{"compound": "gaseous RuBr(CO)4⁺", "system": "singlet, cation of: bromotetracarbonylruthenium", "method": "ωB97X-D3(BJ)", "largest ∠C–Ru–C [degrees]": 171}